First-principles data

formula	case	method	remark	result
Al(CH2CHCH2)(N(CH3)2) adsorbed on Al-terminated Ni2Al3(10-11)	-	rev-vdW-DF2	this method missed its lab check	formation energy taking Al(s), CH<sub>4</sub>(g), NH<sub>3</sub>(g) and H<sub>2</sub>(g) as the reference states 2.29 eV
initially bare Mo(110), then modified (added Br: 1.2 per nm²)	recoil ejection of MoBr from the surface, kick along the outward normal to the group MoBr as a whole with ligands that it shared with its neighbours, which has 10 Mo-Mo and 2 Br-Mo bonds to the surface and whose Mo lies 2.09 Å below the highest atom, 0.84 nm² cell at 0 K, one trajectory after a recoil of 9.467 eV	r²SCAN molecular dynamics	-	atomic-sphere magnetic moment of the MoBr group at t = 16.59 fs 0.00 Bohr magnetons; atomic-sphere magnetic moment of the MoBr group at t = 34.85 fs 1.25 Bohr magnetons; atomic-sphere magnetic moment of the MoBr group at t = 54.97 fs 2.49 Bohr magnetons; atomic-sphere magnetic moment of the MoBr group at t = 77.32 fs 3.22 Bohr magnetons; atomic-sphere magnetic moment of the MoBr group at t = 101.84 fs 3.47 Bohr magnetons; atomic-sphere magnetic moment of the MoBr group at t = 132.19 fs 3.69 Bohr magnetons